Computed values

Formula, Space group, System, Functional, Median mean free path of heat carriers [nm], Median group velocity of heat-carrying phonons [km s⁻¹], Median lifetime of heat-carrying phonons [ps]
CaGa2O4, P21/c, at 300 K, r²SCAN, 26, 2.7, 7.3